First-principles data

Task: estimate the PET-OMat-S (machine-learned potential) result for rhombohedral Ta$_{2}$Cr$_{3}$Fe (space group R$\bar{3}$m).
Answer: bulk elastic modulus 226 GPa

Q: What does HSE06 give for orthorhombic GeHfO$_{4}$ (space group Amm2)?
A: The theoretical min. direct gap is 6.122 eV.

When Rh2 Si2 U1 (ThCr2Si2 type, I4/mmm) is measured, the ordered moment is 1.95 μB (for U).
Q: What does LDA give for Rh2 Si2 U1 (space group Fmmm, No. 69)?
A: The DOS within ~0.4 eV of E$_{F}$ is 1.569 states/eV per atom and the largest local spin magnetic moment μ$_{spin}$ is 1.545 μB.

Q: What does LDA give for MoNi3 (space group Pmmn) (+0.8% biaxial strain in the (001) plane)?
A: The DOS within ~0.2 eV of E$_{F}$ is 0.816 states/eV per atom.

Task: estimate the PET-OMat-S (machine-learned potential) result for tetragonal Ni$_{8}$Al (space group I4/mmm).
Answer: bulk elastic modulus 196 GPa

Task: estimate the r²SCAN result for tetragonal Ba$_{3}$GeS$_{4}$ (space group P4/mmm).
Answer: theoretical energy band gap 1.54 eV

Q: What does r²SCAN give for BaMg5Hg2 (space group Immm)?
A: The volume per atom is 26.3 Å³ per atom.

Q: What does r²SCAN give for tetragonal TaCuGa$_{2}$ (space group P4/mmm)?
A: The lattice parameter along the a axis is 3.926 Å, the lattice parameter c is 3.783 Å, the crystal density is 10.93 g/cm³ and the ⟨d$_{NN}$⟩ is 2.726 Å.